Compound, System, Method, Remark, Result
amorphous InZnO_x (In/Zn = 2/1), "In atom (bonded to 5 O at 2.10 to 2.16 Å), quenched sample no. 4, free of defects", LAK on r2SCAN geometries, "such values missed their lab check, which had only other elements; a learned potential made the glass", quadrupole coupling C_Q of ¹¹⁵In 142 MHz
formation of Cr(NH2O)(OH)Cl2 from CrO2Cl2 and NH3 via gas-phase addition, -, transition-state theory with Eckart tunneling on r2SCAN-D4//ωB97X-D3(BJ), "not checked against measurements; spin-contaminated; part of the path wasn't followed, so the barrier may be higher; one step's saddle wasn't found in DFT; needs a change of spin, so may be far slower; may be far slower at low pressure", "log10 of the rate constant in cm³ molecule⁻¹ s⁻¹ (100 °C, singlet path, high-pressure limit) -26.8; log10 of the rate constant in cm³ molecule⁻¹ s⁻¹ (200 °C, singlet path, high-pressure limit) -23.9; log10 of the rate constant in cm³ molecule⁻¹ s⁻¹ (300 °C, singlet path, high-pressure limit) -22.0; log10 of the rate constant in cm³ molecule⁻¹ s⁻¹ (400 °C, singlet path, high-pressure limit) -20.5"